Simulation summary

With DFT (r2SCAN), we obtain for interstitial O near the interface of orthorhombic Hf0.5Zr0.5O2(100) on amorphous SiO2 (0.8 Å into the amorphous SiO2 from interface 2, bonded to 1 O + 1 Si at charge +2, bonded to 1 Hf + 2 Si at charge -2) (remark: one site in one model; includes a wider rearrangement of the stack; its rebonding leaves an atom further out short of a bond; the same calculation in HSE06 missed its lab check) a position of the +2/+1 level above the valence-band top of orthorhombic Hf<sub>0.5</sub>Zr<sub>0.5</sub>O<sub>2</sub> of 0.51 eV.